Simulation summary

Crystal & Symmetry & Case & Functional & Remark & Result & experiment \\
\hline
Ni$_2$LaMgP$_2$ & P-3m1, No. 164 & - & PBEsol & - & bulk modulus 124 GPa & - \\
Ti$_2$Hf$_5$C$_7$ & P-1, No. 2 & $\mathrm{Ti_{Hf}}^{0}$ (site 1 of 3), periodic cell with 42 atoms & r2SCAN & - & density of states within about 0.4 eV of the Fermi level 0.134 states/eV per atom & - \\
RuCo$_3$Ta$_2$ & R-3m, No. 166 & - & r2SCAN & - & net magnetic moment 0.79 μB per atom & - \\
CrKSeTe(11-20) surface & R3m, No. 160 & slab thickness = 7.9 Å & HISS & - & electron affinity 3.59 eV & - \\
BiY$_6$Mg$_5$ & Immm, No. 71 & - & r2SCAN & - & density of states within about 0.4 eV of the Fermi level 0.750 states/eV per atom & - \\
potassium hexafluoroarsenate(V) (KAsF$_6$) & C2/m, No. 12 & (001) face, slab thickness = 8.4 Å & HSE06 & - & surface energy 0.03 J/m² & - \\
Mn3Ir & Pm-3m & - & AM05 & - & density of states within about 0.4 eV of the Fermi level 1.721 states/eV per atom; spin polarisation near the Fermi level 2.89 %; largest spin moment on one atom 3.106 μB & ordered moment 2.6 μB (L12 (AuCu3 type), for Mn) \\
SnZr$_2$(100) surface & Pnma, No. 62 & slab thickness = 8.9 Å & r2SCAN & - & calculated band gap 0.00 eV & - \\
SrPd2In & P63/mmc & (10-10) surface, 11.9 Å film & LDA & doubtful: it includes the strain energy of another functional's geometry & surface energy 1.28 J/m² & - \\
BiTl$_5$Se$_4$ & C2/m, No. 12 & - & PBEsol & doubtful: the gap is so narrow that the bands may be crossed or inverted & calculated band gap 0.14 eV & - \\
In3AlP4 & R-3m & - & r2SCAN & - & density of states within about 0.2 eV of the Fermi level 0.450 states/eV per atom & - \\
InZr$_6$C(11-20) surface & R-3, No. 148 & slab thickness = 4.3 Å & HSE06 & - & density of states within about 0.2 eV of the Fermi level 0.730 states/eV per atom & - \\